First-principles data

HSE06 on r2SCAN geometries gives an In atom (neighbours O at 2.08, 2.12, 2.21 and 2.23 Å; nearest metal Zn at 2.84 Å; 1.8 Å from the defect) with the most spin in its sphere at an O vacancy (charge +1; the missing O was bonded to 3 In and 1 Zn; nearest metals In at 1.8 Å, Zn at 1.9 Å, In at 2.5 Å, In at 2.6 Å and Ga at 3.5 Å) in amorphous InGaZnO4 (a-InGaZnO4) (remark: a learned potential made the glass; this form is never the stable one in HSE06) a N_s↑ − N_s↓ in the atom's PAW sphere of 0.117 electrons, a p-orbital spin population in the atom's PAW sphere of 0.097 electrons and an atomic d spin population ρ_d within the PAW radius of 0.010 electrons.